Q: What does HSE06 give for MnNaKH6 in F-43m?
A: The largest spin moment on one atom is 3.225 μB.

Q: What does HSE06 give for Al2Se3S2 in Cm (+1% uniaxial strain along [010])?
A: The longest distance from Se to its first shell of neighbours is 2.826 Å and the mean transverse strain is -0.343 %.

Task: estimate the HSE06 result for plutonium dodecaboride (PuB12) in Fm-3m (under uniaxial strain of +1% in the [001] direction).
Answer: net moment 0.36 μB/atom

Q: What does HSE06 give for PbGeBr4 in C2/m (remark: doubtful: it includes the strain energy of another functional's geometry)?
A: The energy of formation is -0.81 eV/atom.

Task: estimate the PBEsol result for CsCl-type uranium antimonide.
Answer: bulk modulus 94 GPa
Measurements on USb (Pm-3m) find a bulk modulus of 84 GPa (8-coordinate, high-pressure phase).

Task: estimate the DD-RSH-CAM result for bismuth tungstate (Bi2WO6) in Aea2 ((100) plane strained biaxially by +2%, remaining dimensions unchanged).
Answer: theoretical smallest direct gap 4.512 eV

Q: What does r2SCAN give for Ca2CoPt3 in C2/m?
A: The density of states within about 0.4 eV of the Fermi level is 0.529 states/eV per atom, the shear modulus (Hill average) is 56.66 GPa, the Young's modulus (Hill average) is 148.0 GPa, the largest spin moment on one atom is 1.954 μB, the Poisson's ratio (Hill average) is 0.306 and the longitudinal speed of sound in a polycrystal is 4.265 km/s.

Q: What does r2SCAN give for MnNi5Ga6 in Immm (remark: not the ground state; doubtful: it relaxed to a cell whose proportions differ from the given one's by over 8%)?
A: The volume is 12.3 Å³/atom.

Q: What does CAM-B3LYP give for La2S2Se in R-3m?
A: The theoretical smallest direct gap is 6.556 eV.

Q: What does PBEsol give for PdAgZnAl in P-43m?
A: The longitudinal speed of sound in a polycrystal is 4.733 km/s, the transverse speed of sound in a polycrystal is 2.216 km/s and the elastic Debye temperature is 303.4 K.

Q: What does optB86b-vdW give for Pb3MgS4 in P4/mmm (+3% biaxial strain in the (001) plane, other dimensions held)?
A: The hole mass (harmonic mean over directions) is 0.158 m_e.

Task: estimate the PBEsol result for CoFe2 in P-3m1 (biaxially strained by +1.2% in the (0001) plane).
Answer: volume 11.2 Å³/atom